Calculated properties

tetragonal SrPd₂SiAs [I4mm] by r2SCAN => density of electronic states at εF 0.42 per eV per atom
ReCl6 [R-3] by r²SCAN+rVV10 => density of electronic states at εF 0.50 per eV per atom
orthorhombic CeIr₂B₂ [Fddd] by r2SCAN => density of electronic states at εF 0.53 per eV per atom
orthorhombic V₃Rh₃Ir₂ [Immm] by r2SCAN => density of electronic states at εF 0.80 per eV per atom
tetragonal LaAs₂ (lanthanum diarsenide) [I4₁/amd] by r2SCAN => density of electronic states at εF 0.29 per eV per atom
orthorhombic LaYAlGe [Amm2] by r2SCAN => density of electronic states at εF 0.53 per eV per atom
tetragonal CoAl₂ [I4/mmm] by r2SCAN => density of electronic states at εF 0.20 per eV per atom
tetragonal EuRh₂P₂ [I4/mmm] by r2SCAN => density of electronic states at εF 0.78 per eV per atom
RuAgZn [P4/nmm] by r2SCAN => density of electronic states at εF 0.45 per eV per atom
monoclinic MnFeSb₆ [C2/m] by r²SCAN+rVV10 => density of electronic states at εF 0.016 per eV per atom
monoclinic Sc₆CP₂ [P2₁/c] by r2SCAN => density of electronic states at εF 0.52 per eV per atom
tetragonal HfV₂ [I4/mmm] by r2SCAN => density of electronic states at εF 0.89 per eV per atom
hexagonal Co₃GeSi₂ [P6/mmm] by r2SCAN => density of electronic states at εF 0.29 per eV per atom
monoclinic CuGeTe₄ [C2/m] by r²SCAN+rVV10 => density of electronic states at εF 0.55 per eV per atom
tetragonal SrMnNiP₂ [I4̄m2] by r2SCAN => density of electronic states at εF 0.35 per eV per atom
Rb2LiPdBr6 [R-3m] by r²SCAN+rVV10 => density of electronic states at εF 0.21 per eV per atom
hexagonal MgTa₃B₈ [P6/mmm] by r2SCAN => density of electronic states at εF 0.24 per eV per atom
CaY2 [I4/mmm] by r2SCAN => density of electronic states at εF 0.97 per eV per atom
LaCu2As2O4Se2 [C2/m] by r2SCAN => density of electronic states at εF 0.24 per eV per atom
cubic Mn₂RuGe [F4̄3m] by r2SCAN => density of electronic states at εF 0.64 per eV per atom
hexagonal Li₂CuP [P6₃/mmc] by r2SCAN => density of electronic states at εF 0.089 per eV per atom
triclinic TaS₄At [P1̄] by r²SCAN+rVV10 => density of electronic states at εF 0.034 per eV per atom
tetragonal SrCu₂GaAl [P4/nmm] by r2SCAN => density of electronic states at εF 0.47 per eV per atom
monoclinic HgCd₄O₅ [C2/m] by r2SCAN => density of electronic states at εF 0.052 per eV per atom